We ran r2SCAN ΔSCF on r2SCAN+rVV10 geometries on an O atom (in C2H7O2Si; bonded to O and Si) of the adsorbed product of the step O-SiMe2(NMe2)* + H2O2 → O-SiMe2(OOH)* + HNMe2 (earlier: SiMe2(NMe2)2 binds at O-H and loses NMe2 as HNMe2) on SiO₂(101) (α-cristobalite, single SiOH: 4.9 nm⁻²) (coverage 0.61 per nm²) (remark: its lab check passed, but had no case like this; the product may have lower forms; less sure, as electrons probably drifted into a level that the hole pulls down) and found that its BE(O 1s) relative to E_vac of the surface prior to adsorption (single-line experimental calibration) is 538.81 eV, its O 1s BE shift from the substrate signal is 0.84 eV and its final-state contribution to the O 1s core-level shift relative to the substrate peak is -0.01 eV.